Relaxed structures from a DFT study of Sb on Ta's site at the 1/2⟨111⟩ edge dislocation in Ta (Im-3m)

They can include metastable forms and reference structures, such as a clean host or a free molecule. Learned potentials proposed many of the starting structures, and made any amorphous part.

The defect in the dipole's cell (SbTa413), relaxed in PBEsol with the first 232 atoms held:
414
Lattice="32.7401 0 0 0.522 27.8847 -2.6796 0 0 8.0389" pbc="T T T"
Ta 11.855 17.828 -1.352
Ta 14.636 17.769 -1.359
Ta 6.124 22.392 -1.351
Ta 14.77 22.425 -1.352
Ta 9.01 22.459 -1.354
Ta 11.891 22.471 -1.352
Ta 20.839 26.683 -1.354
Ta 3.021 26.77 -1.357
Ta 6.016 26.922 -1.368
Ta 8.977 27.024 -1.365
Ta 6.289 17.736 -1.341
Ta 9.064 17.816 -1.35
Ta 17.841 26.846 -1.341
Ta 11.919 27.045 -1.347
Ta 14.866 26.98 -1.337
Ta 6.184 5.792 -0.051
Ta 9.29 5.956 -0.074
Ta 5.526 10.532 -0.064
Ta 8.22 10.731 -0.057
Ta 27.271 0.84 -0.009
Ta 24.329 0.877 -0.025
Ta 30.217 0.892 0.003
Ta 0.45 1.016 0.001
Ta 21.366 0.99 -0.026
Ta 18.372 1.148 -0.014
Ta 3.452 1.175 -0.011
Ta 6.456 1.334 -0.024
Ta 15.372 1.312 -0.002
Ta 9.433 1.44 -0.022
Ta 12.394 1.43 0
Ta 24.4 5.441 -0.013
Ta 27.278 5.415 -0.011
Ta 30.16 5.448 -0.01
Ta 0.31 5.53 -0.017
Ta 21.514 5.519 -0.007
Ta 3.221 5.647 -0.031
Ta 18.609 5.633 0.006
Ta 15.654 5.775 0.022
Ta 16.301 10.52 0.037
Ta 13.612 10.721 0.035
Ta 10.917 10.816 -0.008
Ta 8.166 15.443 -0.017
Ta 13.68 15.44 -0.005
Ta 10.923 15.487 -0.01
Ta 8.097 20.133 -0.005
Ta 13.757 20.134 -0.019
Ta 10.927 20.164 -0.012
Ta 5.075 24.625 -0.025
Ta 16.786 24.638 0.001
Ta 8.014 24.724 -0.022
Ta 13.852 24.733 -0.004
Ta 10.933 24.766 -0.014
Ta 12.561 5.95 0.053
Ta 7.46 8.271 1.176
Ta 10.058 8.4 1.231
Ta 26.304 3.124 1.326
Ta 29.222 3.143 1.336
Ta 23.382 3.18 1.318
Ta 32.152 3.226 1.341
Ta 20.44 3.291 1.316
Ta 2.375 3.358 1.334
Ta 17.459 3.445 1.331
Ta 5.379 3.523 1.317
Ta 14.437 3.62 1.349
Ta 8.407 3.675 1.308
Ta 11.422 3.705 1.332
Ta 2.052 7.918 1.29
Ta 4.8 8.064 1.252
Ta 7.261 13.045 1.297
Ta 10 13.134 1.318
Ta 15.557 17.735 1.316
Ta 7.211 17.77 1.335
Ta 9.994 17.827 1.328
Ta 12.784 17.816 1.326
Ta 7.087 22.419 1.327
Ta 15.732 22.398 1.326
Ta 9.971 22.469 1.326
Ta 12.85 22.462 1.329
Ta 1.018 26.662 1.331
Ta 4.022 26.824 1.318
Ta 18.84 26.792 1.334
Ta 15.854 26.941 1.343
Ta 7.006 26.964 1.311
Ta 9.959 27.041 1.319
Ta 12.899 27.032 1.338
Ta 17.931 8 1.388
Ta 15.235 8.176 1.435
Ta 15.479 12.982 1.357
Ta 12.756 13.113 1.352
Ta 12.629 8.385 1.503
Ta 4.202 5.692 2.644
Ta 7.202 5.856 2.614
Ta 10.363 5.958 2.646
Ta 6.424 10.602 2.617
Ta 9.121 10.777 2.63
Ta 28.251 0.848 2.677
Ta 22.357 0.944 2.652
Ta 25.311 0.855 2.658
Ta 31.204 0.927 2.684
Ta 1.449 1.067 2.677
Ta 19.371 1.094 2.661
Ta 4.454 1.229 2.664
Ta 16.371 1.258 2.674
Ta 7.45 1.376 2.654
Ta 13.385 1.398 2.68
Ta 10.42 1.453 2.664
Ta 25.359 5.426 2.667
Ta 28.238 5.42 2.67
Ta 22.477 5.488 2.669
Ta 31.122 5.47 2.668
Ta 1.277 5.566 2.659
Ta 19.581 5.592 2.681
Ta 16.645 5.724 2.694
Ta 13.601 5.907 2.734
Ta 17.199 10.456 2.713
Ta 14.51 10.66 2.716
Ta 11.815 10.803 2.696
Ta 6.336 15.366 2.664
Ta 14.595 15.405 2.675
Ta 9.084 15.467 2.664
Ta 11.843 15.481 2.672
Ta 6.216 20.083 2.682
Ta 9.04 20.15 2.671
Ta 14.699 20.112 2.657
Ta 11.871 20.161 2.666
Ta 3.096 24.533 2.661
Ta 17.771 24.595 2.679
Ta 6.058 24.664 2.655
Ta 8.988 24.746 2.66
Ta 14.828 24.707 2.678
Ta 11.906 24.763 2.67
Ta 8.321 8.349 3.827
Ta 5.696 8.124 3.917
Ta 27.276 3.122 4.009
Ta 21.424 3.248 3.995
Ta 24.357 3.154 4
Ta 30.196 3.165 4.017
Ta 0.395 3.265 4.02
Ta 3.371 3.411 4.008
Ta 18.457 3.39 4.005
Ta 6.389 3.582 3.99
Ta 15.448 3.561 4.022
Ta 9.412 3.696 3.997
Ta 12.428 3.689 4.02
Ta 2.975 7.963 3.957
Ta 10.906 8.393 4.021
Ta 5.456 12.93 3.983
Ta 16.379 12.921 4.033
Ta 8.17 13.087 3.979
Ta 10.92 13.139 4.009
Ta 13.668 13.081 4.038
Ta 8.136 17.797 4.011
Ta 10.925 17.831 4.008
Ta 13.711 17.797 4.004
Ta 5.159 22.36 4.012
Ta 8.049 22.442 4.005
Ta 13.809 22.446 4.009
Ta 16.695 22.367 4.003
Ta 10.931 22.473 4.006
Ta 2.019 26.716 4.007
Ta 19.839 26.737 4.01
Ta 5.021 26.875 3.994
Ta 16.845 26.896 4.022
Ta 7.993 26.998 3.992
Ta 10.939 27.048 4.005
Ta 13.882 27.01 4.021
Ta 18.849 7.953 4.055
Ta 16.126 8.109 4.093
Ta 13.497 8.335 4.184
Ta 26.291 0.843 5.343
Ta 23.344 0.906 5.332
Ta 20.37 1.039 5.337
Ta 17.372 1.202 5.349
Ta 5.456 1.284 5.339
Ta 8.444 1.413 5.335
Ta 26.318 5.417 5.347
Ta 29.198 5.43 5.35
Ta 23.439 5.462 5.347
Ta 32.085 5.498 5.346
Ta 2.246 5.605 5.333
Ta 5.189 5.74 5.317
Ta 8.249 5.922 5.276
Ta 4.627 10.466 5.299
Ta 7.32 10.672 5.3
Ta 10.018 10.806 5.327
Ta 7.25 15.409 5.342
Ta 10.004 15.482 5.346
Ta 12.814 20.15 5.343
Ta 15.638 20.085 5.333
Ta 9.983 20.16 5.349
Ta 4.088 24.581 5.337
Ta 7.038 24.697 5.336
Ta 9.961 24.76 5.342
Ta 29.233 0.866 5.36
Ta 32.195 0.968 5.363
Ta 2.45 1.121 5.352
Ta 11.407 1.449 5.353
Ta 14.378 1.357 5.36
Ta 20.549 5.554 5.356
Ta 17.63 5.677 5.368
Ta 14.644 5.837 5.394
Ta 11.507 5.959 5.377
Ta 15.404 10.589 5.397
Ta 12.712 10.77 5.39
Ta 15.508 15.362 5.352
Ta 12.762 15.465 5.354
Ta 7.156 20.11 5.358
Ta 18.76 24.547 5.355
Ta 15.805 24.675 5.359
Ta 12.879 24.753 5.352
Ta 9.189 8.391 6.52
Ta 3.892 8.011 6.624
Ta 6.586 8.191 6.572
Ta 25.331 3.135 6.682
Ta 28.249 3.129 6.692
Ta 22.405 3.211 6.675
Ta 31.172 3.193 6.699
Ta 1.382 3.31 6.697
Ta 19.451 3.338 6.679
Ta 4.373 3.466 6.682
Ta 16.456 3.501 6.696
Ta 7.401 3.637 6.664
Ta 10.419 3.708 6.684
Ta 13.432 3.663 6.708
Ta 19.771 7.909 6.722
Ta 6.357 12.991 6.659
Ta 14.575 13.037 6.719
Ta 9.083 13.117 6.666
Ta 11.839 13.132 6.7
Ta 17.023 8.051 6.76
Ta 14.357 8.252 6.83
Ta 11.758 8.401 6.805
Ta 25.501 17.123 -1.449
Ta 22.807 17.296 -1.414
Ta 20.104 17.487 -1.395
Ta 17.386 17.65 -1.374
Ta 26.713 21.941 -1.377
Ta 23.566 22.049 -1.407
Ta 20.577 22.209 -1.378
Ta 17.658 22.333 -1.362
Ta 26.803 26.44 -1.359
Ta 23.832 26.528 -1.364
Ta 28.214 17.094 -1.258
Ta 30.892 17.234 -1.296
Ta 0.843 17.425 -1.288
Ta 3.549 17.599 -1.318
Ta 29.96 21.979 -1.265
Ta 33.019 22.153 -1.314
Ta 3.223 22.286 -1.335
Ta 29.768 26.48 -1.339
Ta 32.756 26.609 -1.342
Ta 24.71 19.545 -0.204
Ta 22.077 19.778 -0.111
Ta 19.355 19.932 -0.065
Ta 24.492 10.088 -0.011
Ta 27.282 10.053 -0.012
Ta 30.072 10.091 -0.014
Ta 21.728 10.192 0
Ta 32.838 10.197 -0.025
Ta 2.827 10.345 -0.047
Ta 18.998 10.337 0.02
Ta 27.286 14.735 -0.012
Ta 24.546 14.817 -0.043
Ta 30.027 14.816 0.018
Ta 21.828 14.964 -0.045
Ta 32.746 14.962 0.02
Ta 2.71 15.145 0.005
Ta 19.126 15.143 -0.029
Ta 5.427 15.315 -0.012
Ta 16.415 15.311 -0.011
Ta 27.294 19.508 -0.015
Ta 2.494 19.926 0.043
Ta 5.281 20.051 0.008
Ta 16.572 20.054 -0.031
Ta 25.784 24.208 -0.023
Ta 28.801 24.203 0
Ta 22.763 24.325 -0.031
Ta 31.825 24.312 0.01
Ta 2.101 24.481 -0.011
Ta 19.753 24.496 -0.011
Ta 32.51 19.772 0.091
Ta 29.876 19.542 0.182
Ta 26.362 17.092 1.231
Ta 24.618 21.985 1.245
Ta 26.335 7.722 1.33
Ta 29.169 7.737 1.322
Ta 23.508 7.774 1.338
Ta 31.995 7.804 1.315
Ta 26.364 12.407 1.331
Ta 29.137 12.384 1.314
Ta 23.605 12.481 1.313
Ta 31.876 12.525 1.336
Ta 20.883 12.627 1.327
Ta 1.853 12.684 1.322
Ta 18.179 12.797 1.343
Ta 4.557 12.867 1.309
Ta 23.686 17.236 1.274
Ta 20.999 17.427 1.267
Ta 18.296 17.6 1.296
Ta 21.567 22.163 1.295
Ta 4.194 22.325 1.338
Ta 18.629 22.294 1.312
Ta 27.79 26.438 1.334
Ta 24.825 26.49 1.316
Ta 30.762 26.515 1.342
Ta 21.839 26.628 1.321
Ta 20.699 7.868 1.351
Ta 29.076 17.122 1.423
Ta 31.774 17.292 1.393
Ta 1.74 17.484 1.373
Ta 4.459 17.65 1.351
Ta 27.861 21.941 1.354
Ta 31.017 22.04 1.387
Ta 1.272 22.199 1.357
Ta 25.549 19.526 2.469
Ta 22.957 19.705 2.549
Ta 1.013 10.24 2.649
Ta 3.729 10.404 2.625
Ta 28.231 14.666 2.64
Ta 25.454 14.781 2.648
Ta 22.735 14.907 2.633
Ta 20.026 15.08 2.642
Ta 20.269 19.89 2.598
Ta 17.503 20.017 2.641
Ta 23.771 24.268 2.645
Ta 25.419 10.066 2.667
Ta 28.213 10.05 2.671
Ta 30.998 10.12 2.666
Ta 22.646 10.152 2.676
Ta 19.904 10.284 2.692
Ta 30.946 14.849 2.704
Ta 0.916 15.017 2.69
Ta 3.616 15.205 2.679
Ta 17.32 15.259 2.662
Ta 0.674 19.833 2.747
Ta 3.419 19.973 2.706
Ta 26.789 24.187 2.665
Ta 29.808 24.215 2.691
Ta 20.753 24.441 2.662
Ta 32.836 24.371 2.682
Ta 28.152 19.503 2.783
Ta 30.745 19.625 2.832
Ta 24.521 17.18 3.935
Ta 25.644 21.928 3.948
Ta 27.28 7.719 4.007
Ta 0.189 7.841 3.99
Ta 21.633 7.834 4.023
Ta 24.448 7.75 4.014
Ta 30.113 7.754 4
Ta 24.526 12.449 3.994
Ta 27.283 12.375 4.007
Ta 30.041 12.45 4.019
Ta 21.789 12.573 4
Ta 32.78 12.575 4.013
Ta 2.755 12.743 3.997
Ta 19.078 12.738 4.017
Sb 27.288 16.981 4.006
Ta 21.86 17.365 3.953
Ta 2.649 17.545 4.049
Ta 19.195 17.547 3.968
Ta 5.373 17.695 4.025
Ta 16.472 17.695 3.99
Ta 22.553 22.111 3.968
Ta 2.252 22.245 4.031
Ta 19.598 22.254 3.986
Ta 28.778 26.447 4.019
Ta 25.815 26.454 3.995
Ta 22.839 26.573 3.997
Ta 31.756 26.557 4.02
Ta 30.056 17.179 4.079
Ta 32.721 17.362 4.065
Ta 28.936 21.926 4.067
Ta 32.033 22.103 4.052
Ta 26.436 19.504 5.229
Ta 23.842 19.63 5.187
Ta 26.352 10.05 5.344
Ta 23.568 10.117 5.349
Ta 29.146 10.068 5.347
Ta 31.92 10.156 5.338
Ta 1.922 10.291 5.32
Ta 23.628 14.851 5.311
Ta 20.919 15.016 5.324
Ta 18.222 15.202 5.336
Ta 21.174 19.839 5.271
Ta 18.431 19.977 5.311
Ta 24.779 24.223 5.326
Ta 21.755 24.385 5.336
Ta 20.812 10.234 5.365
Ta 18.096 10.394 5.387
Ta 26.342 14.665 5.374
Ta 29.117 14.781 5.366
Ta 31.839 14.906 5.382
Ta 1.809 15.08 5.372
Ta 4.52 15.262 5.353
Ta 1.578 19.885 5.42
Ta 4.348 20.014 5.375
Ta 27.796 24.185 5.351
Ta 30.816 24.258 5.373
Ta 1.098 24.426 5.356
Ta 29.036 19.527 5.547
Ta 31.628 19.699 5.47
Ta 25.392 7.735 6.693
Ta 28.226 7.724 6.684
Ta 22.567 7.799 6.699
Ta 31.054 7.779 6.677
Ta 1.124 7.876 6.661
Ta 25.429 12.384 6.698
Ta 28.202 12.407 6.682
Ta 22.692 12.523 6.677
Ta 30.963 12.482 6.7
Ta 0.948 12.631 6.686
Ta 19.979 12.679 6.692
Ta 3.656 12.804 6.673
Ta 17.278 12.858 6.707

The defect in the dipole's cell (SbTa413), relaxed in PBEsol with the first 232 atoms held:
414
Lattice="32.7401 0 0 0.522 27.8847 -2.6796 0 0 8.0389" pbc="T T T"
Ta 25.494 17.116 -1.394
Ta 26.711 21.93 -1.378
Ta 26.803 26.438 -1.357
Ta 23.833 26.528 -1.364
Ta 3.021 26.77 -1.357
Ta 28.187 17.083 -1.33
Ta 30.885 17.22 -1.304
Ta 0.838 17.426 -1.303
Ta 29.965 21.97 -1.281
Ta 33.022 22.151 -1.322
Ta 29.767 26.477 -1.339
Ta 32.755 26.607 -1.344
Ta 24.707 19.549 -0.19
Ta 6.184 5.792 -0.051
Ta 9.29 5.956 -0.074
Ta 5.526 10.532 -0.064
Ta 27.271 0.84 -0.009
Ta 24.329 0.877 -0.025
Ta 30.217 0.892 0.003
Ta 0.45 1.016 0.001
Ta 21.366 0.99 -0.026
Ta 3.452 1.175 -0.011
Ta 24.4 5.441 -0.013
Ta 27.278 5.415 -0.011
Ta 30.16 5.448 -0.01
Ta 0.31 5.53 -0.017
Ta 21.514 5.519 -0.007
Ta 3.221 5.647 -0.031
Ta 18.609 5.633 0.006
Ta 15.654 5.775 0.022
Ta 24.496 10.09 -0.008
Ta 27.282 10.057 -0.012
Ta 30.071 10.093 -0.016
Ta 21.73 10.191 0.004
Ta 32.836 10.195 -0.029
Ta 2.827 10.346 -0.049
Ta 18.999 10.337 0.022
Ta 27.287 14.749 -0.013
Ta 24.538 14.805 -0.042
Ta 30.036 14.803 0.017
Ta 32.749 14.962 0.012
Ta 27.296 19.495 -0.019
Ta 25.784 24.198 -0.024
Ta 28.8 24.193 -0.001
Ta 31.823 24.31 0.005
Ta 2.1 24.481 -0.013
Ta 12.561 5.95 0.053
Ta 32.509 19.768 0.077
Ta 29.882 19.544 0.167
Ta 7.46 8.271 1.176
Ta 10.058 8.4 1.231
Ta 26.304 3.124 1.326
Ta 29.222 3.143 1.336
Ta 23.382 3.18 1.318
Ta 32.152 3.226 1.341
Ta 20.44 3.291 1.316
Ta 2.375 3.358 1.334
Ta 17.459 3.445 1.331
Ta 5.379 3.523 1.317
Ta 14.437 3.62 1.349
Ta 8.407 3.675 1.308
Ta 11.422 3.705 1.332
Ta 26.337 7.727 1.329
Ta 29.168 7.74 1.324
Ta 23.509 7.775 1.338
Ta 31.992 7.807 1.313
Ta 2.052 7.918 1.29
Ta 4.8 8.064 1.252
Ta 26.363 12.407 1.323
Ta 29.122 12.422 1.332
Ta 23.611 12.481 1.321
Ta 31.87 12.525 1.331
Ta 1.853 12.686 1.319
Ta 26.391 17.084 1.301
Ta 24.613 21.978 1.26
Ta 27.791 26.436 1.332
Ta 24.826 26.488 1.315
Ta 30.761 26.514 1.341
Ta 1.018 26.662 1.331
Ta 20.7 7.869 1.353
Ta 17.931 8 1.388
Ta 15.235 8.176 1.435
Ta 29.084 17.113 1.366
Ta 31.781 17.29 1.379
Ta 1.737 17.488 1.371
Ta 27.856 21.93 1.352
Ta 31.011 22.037 1.38
Ta 1.268 22.199 1.351
Ta 12.629 8.385 1.503
Ta 25.575 19.501 2.494
Ta 4.202 5.692 2.644
Ta 7.202 5.856 2.614
Ta 10.363 5.958 2.646
Ta 1.011 10.242 2.645
Ta 3.728 10.404 2.624
Ta 6.424 10.602 2.617
Ta 25.45 14.774 2.645
Ta 23.775 24.265 2.647
Ta 28.251 0.848 2.677
Ta 22.357 0.944 2.652
Ta 25.311 0.855 2.658
Ta 31.204 0.927 2.684
Ta 1.449 1.067 2.677
Ta 4.454 1.229 2.664
Ta 25.359 5.426 2.667
Ta 28.238 5.42 2.67
Ta 22.477 5.488 2.669
Ta 31.122 5.47 2.668
Ta 1.277 5.566 2.659
Ta 19.581 5.592 2.681
Ta 16.645 5.724 2.694
Ta 13.601 5.907 2.734
Ta 25.423 10.071 2.669
Ta 28.213 10.061 2.667
Ta 30.996 10.12 2.661
Ta 22.649 10.151 2.679
Ta 19.905 10.285 2.695
Ta 28.207 14.755 2.678
Ta 30.944 14.846 2.698
Ta 0.909 15.026 2.688
Ta 0.666 19.828 2.743
Ta 26.79 24.183 2.664
Ta 29.805 24.215 2.688
Ta 32.833 24.369 2.678
Ta 28.145 19.488 2.77
Ta 30.743 19.623 2.818
Ta 8.321 8.349 3.827
Ta 5.696 8.124 3.917
Ta 25.653 21.937 3.944
Ta 27.276 3.122 4.009
Ta 21.424 3.248 3.995
Ta 24.357 3.154 4
Ta 30.196 3.165 4.017
Ta 0.395 3.265 4.02
Ta 3.371 3.411 4.008
Ta 18.457 3.39 4.005
Ta 6.389 3.582 3.99
Ta 15.448 3.561 4.022
Ta 9.412 3.696 3.997
Ta 12.428 3.689 4.02
Ta 27.281 7.724 4.008
Ta 0.189 7.84 3.988
Ta 21.633 7.833 4.026
Ta 24.45 7.754 4.015
Ta 30.111 7.757 4.001
Ta 2.975 7.963 3.957
Ta 10.906 8.393 4.021
Ta 24.526 12.447 4
Ta 27.283 12.402 4.006
Ta 30.04 12.447 4.013
Ta 21.789 12.573 4.006
Ta 32.78 12.575 4.008
Ta 2.755 12.745 3.994
Ta 27.288 17.072 4.005
Ta 24.593 17.164 3.961
Ta 32.027 22.1 4.046
Ta 28.777 26.449 4.018
Ta 25.816 26.456 3.996
Ta 22.84 26.574 3.997
Ta 31.755 26.557 4.019
Ta 2.019 26.716 4.007
Ta 18.849 7.953 4.055
Ta 16.126 8.109 4.093
Ta 29.986 17.161 4.052
Ta 32.679 17.36 4.059
Ta 28.924 21.933 4.071
Ta 13.497 8.335 4.184
Ta 26.445 19.487 5.234
Ta 26.291 0.843 5.343
Ta 23.344 0.906 5.332
Ta 20.37 1.039 5.337
Ta 26.318 5.417 5.347
Ta 29.198 5.43 5.35
Ta 23.439 5.462 5.347
Ta 32.085 5.498 5.346
Ta 2.246 5.605 5.333
Ta 5.189 5.74 5.317
Ta 8.249 5.922 5.276
Ta 26.352 10.06 5.348
Ta 29.143 10.073 5.346
Ta 31.918 10.155 5.336
Ta 1.921 10.292 5.318
Ta 4.627 10.466 5.299
Ta 23.631 14.848 5.316
Ta 26.367 14.756 5.335
Ta 24.78 24.224 5.327
Ta 29.233 0.866 5.36
Ta 32.195 0.968 5.363
Ta 2.45 1.121 5.352
Ta 20.549 5.554 5.356
Ta 17.63 5.677 5.368
Ta 14.644 5.837 5.394
Ta 11.507 5.959 5.377
Ta 23.571 10.117 5.355
Ta 20.815 10.236 5.369
Ta 29.124 14.773 5.369
Ta 31.848 14.901 5.376
Ta 1.809 15.088 5.364
Ta 27.793 24.181 5.35
Ta 30.811 24.254 5.37
Ta 1.099 24.425 5.352
Ta 29.014 19.499 5.517
Ta 31.619 19.701 5.46
Ta 9.189 8.391 6.52
Ta 3.892 8.011 6.624
Ta 6.586 8.191 6.572
Ta 25.331 3.135 6.682
Ta 28.249 3.129 6.692
Ta 22.405 3.211 6.675
Ta 31.172 3.193 6.699
Ta 1.382 3.31 6.697
Ta 19.451 3.338 6.679
Ta 4.373 3.466 6.682
Ta 16.456 3.501 6.696
Ta 7.401 3.637 6.664
Ta 10.419 3.708 6.684
Ta 13.432 3.663 6.708
Ta 25.393 7.737 6.691
Ta 28.225 7.728 6.686
Ta 22.569 7.802 6.701
Ta 31.052 7.78 6.677
Ta 1.123 7.877 6.66
Ta 19.771 7.909 6.722
Ta 25.444 12.422 6.681
Ta 28.203 12.407 6.689
Ta 22.698 12.524 6.682
Ta 30.956 12.482 6.692
Ta 0.948 12.629 6.683
Ta 3.656 12.804 6.67
Ta 17.023 8.051 6.76
Ta 14.357 8.252 6.83
Ta 11.758 8.401 6.805
Ta 22.803 17.295 -1.401
Ta 20.108 17.488 -1.391
Ta 17.386 17.649 -1.372
Ta 14.641 17.765 -1.357
Ta 23.57 22.047 -1.399
Ta 20.575 22.211 -1.371
Ta 17.654 22.327 -1.361
Ta 20.84 26.683 -1.353
Ta 6.013 26.923 -1.369
Ta 8.975 27.023 -1.369
Ta 11.919 27.053 -1.351
Ta 3.541 17.598 -1.323
Ta 6.284 17.731 -1.339
Ta 9.059 17.807 -1.346
Ta 11.834 17.766 -1.323
Ta 3.222 22.287 -1.337
Ta 6.122 22.395 -1.348
Ta 14.771 22.429 -1.347
Ta 9.006 22.462 -1.349
Ta 11.872 22.534 -1.319
Ta 17.844 26.846 -1.341
Ta 14.868 26.984 -1.336
Ta 8.218 10.729 -0.057
Ta 22.081 19.775 -0.097
Ta 19.36 19.931 -0.055
Ta 18.372 1.146 -0.013
Ta 6.457 1.333 -0.025
Ta 15.373 1.313 -0.002
Ta 9.432 1.442 -0.023
Ta 12.394 1.434 0
Ta 16.302 10.52 0.038
Ta 13.612 10.718 0.033
Ta 10.917 10.815 -0.007
Ta 21.826 14.964 -0.037
Ta 2.709 15.147 0.001
Ta 19.128 15.145 -0.026
Ta 5.422 15.315 -0.012
Ta 16.422 15.308 -0.006
Ta 8.16 15.441 -0.019
Ta 13.679 15.442 -0.01
Ta 10.914 15.457 0.004
Ta 2.49 19.928 0.038
Ta 16.582 20.049 -0.036
Ta 5.28 20.051 0.01
Ta 8.1 20.13 -0.008
Ta 10.921 20.158 -0.036
Ta 22.763 24.323 -0.026
Ta 19.756 24.496 -0.007
Ta 5.074 24.626 -0.024
Ta 16.794 24.642 0.006
Ta 8.011 24.725 -0.022
Ta 13.852 24.73 -0.01
Ta 10.921 24.792 0
Ta 13.78 20.132 0.053
Ta 20.884 12.625 1.331
Ta 18.18 12.798 1.346
Ta 4.555 12.865 1.307
Ta 7.26 13.044 1.298
Ta 9.998 13.131 1.317
Ta 12.756 13.114 1.35
Ta 23.697 17.224 1.28
Ta 21.009 17.428 1.283
Ta 4.453 17.648 1.349
Ta 18.303 17.598 1.301
Ta 15.554 17.736 1.316
Ta 7.21 17.767 1.335
Ta 9.999 17.827 1.331
Ta 12.785 17.808 1.326
Ta 21.565 22.161 1.302
Ta 4.191 22.325 1.336
Ta 18.627 22.294 1.313
Ta 7.089 22.419 1.329
Ta 15.725 22.394 1.328
Ta 9.978 22.463 1.326
Ta 12.85 22.465 1.329
Ta 21.842 26.627 1.322
Ta 4.021 26.825 1.319
Ta 18.843 26.794 1.334
Ta 15.855 26.945 1.343
Ta 7.004 26.966 1.312
Ta 9.958 27.042 1.319
Ta 12.9 27.03 1.339
Ta 15.479 12.981 1.357
Ta 9.121 10.776 2.63
Ta 22.728 14.903 2.639
Ta 20.03 15.085 2.65
Ta 22.971 19.709 2.559
Ta 20.274 19.887 2.605
Ta 17.503 20.015 2.646
Ta 11.846 20.158 2.592
Ta 19.373 1.095 2.662
Ta 16.374 1.26 2.674
Ta 7.448 1.379 2.654
Ta 13.386 1.401 2.68
Ta 10.419 1.454 2.665
Ta 17.2 10.454 2.714
Ta 14.51 10.659 2.714
Ta 11.814 10.8 2.696
Ta 3.613 15.206 2.677
Ta 17.328 15.259 2.667
Ta 6.334 15.365 2.665
Ta 14.604 15.377 2.661
Ta 9.077 15.461 2.66
Ta 11.844 15.483 2.678
Ta 3.414 19.972 2.704
Ta 6.214 20.082 2.678
Ta 9.029 20.146 2.676
Ta 14.704 20.105 2.682
Ta 20.753 24.441 2.666
Ta 3.098 24.533 2.662
Ta 17.774 24.595 2.68
Ta 6.057 24.665 2.654
Ta 14.84 24.735 2.665
Ta 8.98 24.75 2.655
Ta 11.906 24.759 2.676
Ta 19.081 12.738 4.021
Ta 5.455 12.93 3.983
Ta 16.38 12.922 4.035
Ta 8.169 13.084 3.98
Ta 10.918 13.135 4.009
Ta 13.667 13.076 4.039
Ta 21.908 17.364 3.959
Ta 2.637 17.546 4.044
Ta 19.212 17.544 3.971
Ta 5.37 17.692 4.022
Ta 13.729 17.737 3.976
Ta 16.48 17.688 3.989
Ta 8.141 17.795 4.011
Ta 10.92 17.826 4.009
Ta 22.559 22.111 3.973
Ta 2.248 22.243 4.026
Ta 19.602 22.255 3.988
Ta 5.163 22.363 4.01
Ta 8.057 22.437 4.006
Ta 16.698 22.369 4.001
Ta 10.933 22.474 4.005
Ta 13.833 22.51 3.979
Ta 19.842 26.737 4.011
Ta 5.02 26.876 3.995
Ta 16.848 26.896 4.027
Ta 7.991 26.998 3.993
Ta 13.881 27.019 4.025
Ta 10.937 27.051 4.005
Ta 23.849 19.631 5.202
Ta 17.375 1.205 5.35
Ta 5.455 1.285 5.339
Ta 8.443 1.415 5.334
Ta 7.32 10.672 5.3
Ta 10.019 10.805 5.327
Ta 20.928 15.026 5.326
Ta 18.226 15.203 5.341
Ta 7.249 15.408 5.341
Ta 10.006 15.481 5.347
Ta 21.188 19.835 5.274
Ta 18.465 19.973 5.313
Sb 12.809 20.147 5.341
Ta 15.705 20.082 5.334
Ta 9.911 20.159 5.35
Ta 21.756 24.384 5.34
Ta 4.088 24.581 5.337
Ta 7.039 24.696 5.334
Ta 9.964 24.755 5.339
Ta 14.379 1.359 5.358
Ta 11.407 1.452 5.354
Ta 18.097 10.395 5.389
Ta 15.405 10.588 5.397
Ta 12.712 10.767 5.389
Ta 4.516 15.262 5.351
Ta 15.505 15.362 5.351
Ta 12.763 15.455 5.354
Ta 1.573 19.88 5.41
Ta 4.342 20.014 5.375
Ta 7.123 20.107 5.357
Ta 18.759 24.547 5.358
Ta 15.802 24.672 5.362
Ta 12.879 24.759 5.352
Ta 19.981 12.682 6.695
Ta 17.28 12.855 6.708
Ta 6.355 12.989 6.658
Ta 14.577 13.035 6.717
Ta 9.081 13.117 6.664
Ta 11.839 13.126 6.697
